Crystal  Space group  Functional  Linear specific heat coefficient at the r2SCAN level [mJ/(mol K²)]
Ca2H2Br  P-3m1  r2SCAN with the coupling to phonons  7.32
BaNb2O6Ta2  P4/mmm  r2SCAN with the coupling to phonons  5.66
AuNaSn  Pnma  r2SCAN with the coupling to phonons  2.25
B6C3LaY2  R-3m  r2SCAN with the coupling to phonons  9.37
B4C4ScY  P4/m  r2SCAN with the coupling to phonons  6.77
Cu3Au-type Au3Li  -  r2SCAN with the coupling to phonons  3.75
CuPtSi  Pnma  r2SCAN with the coupling to phonons  2.87
padmaite (BiPdSe)  -  r2SCAN with the coupling to phonons  4.88
Ba4GaHg  P4/mmm  r2SCAN with the coupling to phonons  13.29
KO6W2  Fm-3m  r2SCAN with the coupling to phonons  3.99
ClHZr  R-3m  r2SCAN with the coupling to phonons  3.28
SSiY2  I41/amd  r2SCAN with the coupling to phonons  1.60
Cu4Se3Tl  P4/mmm  r2SCAN with the coupling to phonons  8.77
InRhRuTi  R-3m  r2SCAN with the coupling to phonons  1.21
InO6Sb2  P-31m  r2SCAN with the coupling to phonons  7.33
H6LiPdSr2  P4/mmm  r2SCAN with the coupling to phonons  6.73
B4ScY  P6/mmm  r2SCAN with the coupling to phonons  5.50
Li4Si  I4/m  r2SCAN with the coupling to phonons  1.60
C4MgTa3  Pm-3m  r2SCAN with the coupling to phonons  7.29
BiLa6Pb  Fm-3m  r2SCAN with the coupling to phonons  57.35
Cu2Ga5Tl  P4/nmm  r2SCAN with the coupling to phonons  10.31
beta′-AgZn  Pm-3m  r2SCAN with the coupling to phonons  1.54
CaPt3As  P4/nmm  r2SCAN with the coupling to phonons  12.62
LiSe3Sn2  Immm  r2SCAN with the coupling to phonons  13.70